{"formula": "WMo", "case": "(111) film, about 7 Å thick", "xc": "optB86b-vdW", "density of states within about 0.2 eV of the Fermi level [states/eV per atom]": 0.834}
{"formula": "Cu3Au-type Pt₃In (111)", "case": "6.9 Å film", "xc": "r2SCAN", "density of states within about 0.2 eV of the Fermi level [states/eV per atom]": 0.829}
{"formula": "Ti₆WAl₅ (010)", "sg": "Cmmm", "case": "18.5 Å film", "xc": "PBEsol", "density of states within about 0.2 eV of the Fermi level [states/eV per atom]": 0.996}
{"formula": "YFe₂GeP", "sg": "I4mm", "xc": "HSE06", "density of states within about 0.2 eV of the Fermi level [states/eV per atom]": 0.351}
{"formula": "TiNb2C", "sg": "P63/mmc", "case": "(10-10) surface, 8.0 Å film", "xc": "r2SCAN", "density of states within about 0.2 eV of the Fermi level [states/eV per atom]": 1.123}
{"formula": "Fe₃Ir (0001)", "sg": "R-3m", "case": "5.1 Å film", "xc": "HSE06", "density of states within about 0.2 eV of the Fermi level [states/eV per atom]": 0.414, "spin polarisation near the Fermi level [%]": -17.03, "largest spin moment on one atom [μB]": 3.256}
{"formula": "MoRu2Ni2", "sg": "I4mm", "case": "(110) surface, 3.7 Å film", "xc": "HISS", "density of states within about 0.2 eV of the Fermi level [states/eV per atom]": 0.743}
{"formula": "BaMg", "case": "(101) film, about 12 Å thick, with Ca for the outermost Ba", "xc": "PBEsol", "density of states within about 0.2 eV of the Fermi level [states/eV per atom]": 0.949}
{"formula": "CrZrTaC₃ (010)", "sg": "Imm2", "case": "4.5 Å film", "xc": "r2SCAN+rVV10", "density of states within about 0.2 eV of the Fermi level [states/eV per atom]": 0.335, "spin polarisation near the Fermi level [%]": 37.88, "largest spin moment on one atom [μB]": 2.460}
{"formula": "ScPtNiGa (10-10)", "sg": "P6₃mc", "case": "3.6 Å film", "xc": "HSE06", "remark": "doubtful", "density of states within about 0.2 eV of the Fermi level [states/eV per atom]": 0.488}
{"formula": "Pd₇InSb₂ (100)", "sg": "I4/mmm", "case": "4.0 Å film", "xc": "optB88-vdW", "density of states within about 0.2 eV of the Fermi level [states/eV per atom]": 0.618}
{"formula": "Zr₆C₅ (110)", "sg": "C2/m", "case": "9.5 Å film", "xc": "HSE06", "density of states within about 0.2 eV of the Fermi level [states/eV per atom]": 0.355}
{"formula": "BaPdAg₂In₄ (10-10)", "sg": "R-3m", "case": "6.7 Å film", "xc": "optPBE-vdW", "density of states within about 0.2 eV of the Fermi level [states/eV per atom]": 0.452}
{"formula": "TaMo₂C (11-20)", "sg": "P6₃/mmc", "case": "7.5 Å film", "xc": "r2SCAN", "density of states within about 0.2 eV of the Fermi level [states/eV per atom]": 0.757}
{"formula": "La₃NiSn (10-10)", "sg": "P6₃/mmc", "case": "19.2 Å film", "xc": "r2SCAN", "density of states within about 0.2 eV of the Fermi level [states/eV per atom]": 1.020}
{"formula": "Mn₃Co (0001)", "sg": "P6₃/mmc", "case": "5.8 Å film", "xc": "r2SCAN", "density of states within about 0.2 eV of the Fermi level [states/eV per atom]": 0.665, "spin polarisation near the Fermi level [%]": -32.95, "largest spin moment on one atom [μB]": 3.764}
{"formula": "Nb₃Pd₂ (101)", "sg": "I4/mmm", "case": "5.5 Å film", "xc": "HSE06", "density of states within about 0.2 eV of the Fermi level [states/eV per atom]": 0.654}
{"formula": "Rh₆CoPt₂ (100)", "sg": "C2/m", "case": "21.6 Å film", "xc": "r2SCAN+rVV10", "density of states within about 0.2 eV of the Fermi level [states/eV per atom]": 1.264, "spin polarisation near the Fermi level [%]": 2.04, "largest spin moment on one atom [μB]": 2.351}
{"formula": "ScAg₈ (100)", "sg": "I4/mmm", "case": "8.6 Å film", "xc": "TASK", "remark": "doubtful", "density of states within about 0.2 eV of the Fermi level [states/eV per atom]": 0.460}
{"formula": "V₃SiC (001)", "sg": "Pnma", "case": "11.1 Å film", "xc": "HSE06", "density of states within about 0.2 eV of the Fermi level [states/eV per atom]": 0.375}
{"formula": "RhPd", "case": "slab cut parallel to the (0001) plane, about 9 Å thick ({0001} on the underlying hexagonal axes), with Ni for the outermost Pd", "xc": "PBEsol+SOC", "density of states within about 0.2 eV of the Fermi level [states/eV per atom]": 2.144, "largest spin moment on one atom [μB]": 0.625, "largest orbital moment on one atom, in size [μB]": 0.066}
{"formula": "Ca₂Au₂Al", "case": "slab cut parallel to the (100) plane, about 15 Å thick (on the ordered crystal's own axes), with Hg for the outermost Au", "xc": "N12", "density of states within about 0.2 eV of the Fermi level [states/eV per atom]": 0.564}
{"formula": "RhGaSb (110)", "sg": "F-43m", "case": "4.3 Å film", "xc": "r2SCAN", "density of states within about 0.2 eV of the Fermi level [states/eV per atom]": 0.626}
{"formula": "Mn2FeB2", "sg": "P4/mbm", "case": "(101) surface, 7.7 Å film", "xc": "r2SCAN", "density of states within about 0.2 eV of the Fermi level [states/eV per atom]": 0.502, "spin polarisation near the Fermi level [%]": 7.64, "largest spin moment on one atom [μB]": 3.564}